First-principles data

Within r2SCAN, the (11-23) face of YScB4 [P6/mmm] is found to have a specific surface energy of 2.3 J/m2.
scandium chromite [R3c] (temperature: 300) was studied in Boltzmann equation in r²SCAN, where its mean phonon Γ/ω (r2SCAN, 300 K) equals 0.9 % and its ratio of coherence conductivity κc to total lattice thermal conductivity κL at 300 K (BTE with the r2SCAN functional) equals 1.46 %.
Ba2CrNbO6 [P6_3/mmc] was studied in r2SCAN, where its theoretical density equals 6.37 g/cm³, its energy relative to the most stable decomposition products equals -64 meV per atom and its cohesive energy equals 6.16 eV/atom.
Within r²SCAN+rVV10, ScSbTe3 [R3m] is found to have a bulk modulus B0 of 33 GPa.
HfZrC2 [P4/mmm] was studied in r2SCAN, where its intrinsic resistivity at 300 K equals 16 uOhm cm.
Within r²SCAN+rVV10, harmonic, digallium pentatelluride [I4/m] is found to have a lowest Γ-point optical phonon frequency (r2SCAN, negative if imaginary) of 67 cm-1, a maximum Γ-point phonon frequency ω_max (r²SCAN, no non-analytic term correction) of 235 cm-1, a lowest cell-doubling phonon frequency (r2SCAN, negative if imaginary) of 35 cm-1, a most negative vibrational frequency with the r2SCAN meta-GGA (0 if all frequencies are real) of 0 cm-1, a max. phonon freq. (r2SCAN) of 242 cm-1 and an average phonon frequency (r2SCAN) of 116 cm-1.
M6C-type W3Fe3C was studied in r2SCAN, where its maximum on-site magnetic moment equals 2.70 μ_B, its μ_0M_s equals 1.02 T, its Fermi-level spin polarization magnitude equals 3 % and its FM stabilisation energy against the most favourable competing order equals 115 meV per magnetic atom.
The (20-21) surface of HfMoC2 [P63/mmc] was studied in r2SCAN, where its specific surface energy equals 3.0 J/m2.